Within vdW-DF-cx, PtNi5Al6 (P4/mmm) is found to have a density of states within about 0.4 eV of the Fermi energy of 0.411 states/eV per atom.